Simulation summary

SrCaBi4O8 (space group Cm)
functional: rev-vdW-DF2
formation energy: -1.9 eV per atom

triclinic Ba1 Br4 H2 Sr1 (space group #1), ordered, space group P1, 58% unlike pairs
functional: DFT (r2SCAN)
formation energy: -1.9 eV per atom

Co7Pb (space group I4/mmm)
functional: MACE-MPA-0 (machine-learned potential)
formation energy: 0.2 eV per atom

Ca2AlBiO6 (space group Fm-3m)
functional: DFT (LDA)
remark: doubtful: it includes the strain energy of another functional's geometry
formation energy: -2.5 eV per atom